Simulation summary

Crystal	Symmetry	Theory	Remark	Result
ordered Ta0.5Nb0.5N	P4/mmm, No. 123	optB88-vdW	doubtful	electronic density of states near the Fermi level (within about 0.2 eV) 0.475 states/eV per atom; Fermi-surface average of vF 7.689 10⁵ m/s
MgSnN2 (magnesium tin nitride)	R3m, No. 160	PET-OMAD-S+D3(BJ) (machine-learned potential)	-	bulk elastic modulus 127 GPa